crystal; symmetry; case; functional; remark; result
gaseous ZnMe(SiMe3); -; name: methyl(trimethylsilyl)zinc; binary-encounter-Bethe (BEB) theory on G0W0 levels//ωB97X-D3(BJ); this method missed its lab check; maximum total ionisation cross section by electron impact 20.0 Å²
amorphous In-Zn mixed oxide with a molar In-to-Zn ratio of 1:5; -; "O atom (neighbours Zn at 2.01 Å (which has 4 O), Zn at 2.02 Å (4 O), In at 2.07 Å (4 O), Zn at 2.13 Å (5 O); 2.55 Å from the defect) at an O vacancy (charge 0; the missing O was bonded to 3 In and 2 Zn; nearest metals In at 1.5 Å, Zn at 2.2 Å, Zn at 2.3 Å, In at 2.6 Å and In at 2.6 Å), broadening = 1 eV, energy calibrated to expt. ZnO peak"; r2SCAN with a full core hole; "such values missed their lab check; a learned potential made the glass"; "O K-edge absorption threshold (taken at a cross-section of 0.25 Mb) 531.26 eV; center of gravity of the O K-edge absorption from 528 to 548 eV 538.14 eV; O K-edge XANES peak energy (peak 1 of 3) 535.1 eV; photon energy of O K-edge absorption peak 2 of 3 536.8 eV; O K-edge XANES peak position (peak 3 of 3) 539.6 eV"
wurtzite AlN; P63mc; C on N's site next to Ti on Al's site, charge -1, spin 1/2, about Cs symmetry, nucleus: Al with 4 N at 1.85 to 1.90 Å, 3.14 Å from the atom with the most spin, mean of 2 alike; HSE06; the isotropic part lacks core polarization; "principal ²⁷Al hyperfine coupling of smallest magnitude 7.49 MHz; intermediate-magnitude principal value of the ²⁷Al hyperfine tensor 8.54 MHz; aluminum-27 A-tensor principal value with the largest magnitude 10.3 MHz"
bromine-doped 2H-WSe₂ (P63/mmc) at a doping level of 6.7×10²⁰ atoms/cm³ (2.08% Se-site substitution); -; periodically doped bulk layered solid, neutral dopants, cell held at the pristine r2SCAN+rVV10 size and shape, no spin-orbit interaction; HSE06 on r2SCAN+rVV10 geometries; "not checked against measurements; its carriers are neither clearly free nor bound"; "E(lowest split CBM level, doped) − E_CBM(undoped) -0.172 eV; Bloch spectral weight of the lowest-lying level of the split CB edge 43 %; change in energy on doping of the second-lowest level arising from the conduction band edge splitting -0.022 eV; fraction of conduction-band-edge spectral weight in the second lowest of the split levels 44 %; doping-induced conduction band edge shift ΔEc for the third split level from the bottom 0.054 eV; share of spectral weight in the third-lowest sublevel of the split CBM 8 %"
H-decorated N_Si near the (001) Si–Si₄O₅N₂ interface; -; Si side of interface 1, d = 3.9 Å; r²SCAN; "one site in one model; this method missed its lab check"; "equilibrium Si-H bond length, charge state 0 1.479 angstrom; harmonic-approximation Si-H stretch wavenumber ν̃ at q = 0 2231 1/cm; anharmonic Si-H stretch vibration wavenumber, q = 0 2154 1/cm; harmonic Si–D stretching frequency, charge state 0 1605 1/cm; anharmonic Si-deuterium stretching vibrational frequency in the 0 charge state 1565 1/cm"
a-Al₂O₃-coated a-InGaZnO₄; -; "In atom (bonded to 4 O at 2.12 to 2.16 Å and 1 S at 2.55 Å; bonded to the added S; 0.7 Å into the amorphous Al2O3 from the interface) at an O vacancy with added S (charge 0; 1.6 Å into the amorphous InGaZnO4 from the interface) in a stack"; HSE06 ΔSCF; "atoms' shifts narrowly missed their lab check; one small model of the interface"; In 3d BE shift vs. the same atom without the defect 0.00 eV
trigonal intermetallic Cu₂Al₃; P3̄m1; free-standing 0.47 nm diameter [2-1-10] nanowire, 5 atoms per unit cell, composition Al₃Cu₂; PBEsol on rescaled r2SCAN geometries; "this method missed its lab check on elements' work functions; run without spin, though it may be magnetic"; Φ 3.98 eV
gas-phase formation of SiCl₂(CH₂CH₃)₂ and Zn(C₂H₅)Cl from SiCl₃CH₂CH₃ and Zn(C₂H₅)₂ via ligand exchange; -; -; transition-state theory with Eckart tunneling on PBE0-D3(BJ)//ωB97X-D3(BJ); not checked against measurements; "log₁₀ of the second-order rate constant (cm³ molecule⁻¹ s⁻¹) in the infinite-pressure limit at 100 °C -29.0; log₁₀ of the second-order rate constant (cm³ molecule⁻¹ s⁻¹) in the infinite-pressure limit at 200 °C -26.4; log₁₀ of the second-order rate constant (cm³ molecule⁻¹ s⁻¹) in the infinite-pressure limit at 300 °C -24.6; log₁₀ of the second-order rate constant (cm³ molecule⁻¹ s⁻¹) in the infinite-pressure limit at 400 °C -23.4"